DFT results

BaRhAsO<sub>6</sub> in P312, trigonal, T/K = 600 by r²SCAN → median speed of the phonons responsible for heat conduction along the easiest heat-flow direction 2.1 km s⁻¹, median relaxation time of heat-carrying phonons along the highest-κ direction 4.0 ps
CaGa<sub>2</sub>Se<sub>2</sub>S<sub>2</sub> in Cccm, orthorhombic, T/K = 300 by r²SCAN → median group velocity of heat-carrying phonons along the direction of lowest thermal conductivity 1.9 km s⁻¹, median lifetime of phonons carrying heat along the worst-conducting direction 4.9 ps
silver cobalt fluoride AgCoF<sub>6</sub> in P-1, triclinic, T/K = 300 by r2SCAN+U+rVV10 → median speed of the phonons responsible for heat conduction along the easiest heat-flow direction 2.2 km s⁻¹, median relaxation time of heat-carrying phonons along the highest-κ direction 4.4 ps
SiNF in Pmn2<sub>1</sub>, orthorhombic, T/K = 600 by r2SCAN+rVV10 → median group velocity of heat-carrying phonons along the direction of lowest thermal conductivity 2.2 km s⁻¹, median lifetime of phonons carrying heat along the worst-conducting direction 6.1 ps
Sm<sub>4</sub>N<sub>2</sub>S<sub>3</sub> in C2/m, monoclinic, T/K = 600 by r²SCAN → median speed of the phonons responsible for heat conduction along the easiest heat-flow direction 1.9 km s⁻¹, median relaxation time of heat-carrying phonons along the highest-κ direction 7.7 ps
K<sub>2</sub>MoO<sub>2</sub>(P<sub>2</sub>O<sub>7</sub>) in C2/c, monoclinic, T/K = 300 by r²SCAN → median group velocity of heat-carrying phonons along the direction of lowest thermal conductivity 1.6 km s⁻¹, median lifetime of phonons carrying heat along the worst-conducting direction 4.6 ps
ZnSiP in Cm, monoclinic, T/K = 600 by r2SCAN+rVV10 → median speed of the phonons responsible for heat conduction along the easiest heat-flow direction 2.9 km s⁻¹, median relaxation time of heat-carrying phonons along the highest-κ direction 2.8 ps
TaOF<sub>3</sub> in Cmcm, orthorhombic, T/K = 300 by r2SCAN+rVV10 → median speed of the phonons responsible for heat conduction along the easiest heat-flow direction 3.2 km s⁻¹, median relaxation time of heat-carrying phonons along the highest-κ direction 2.9 ps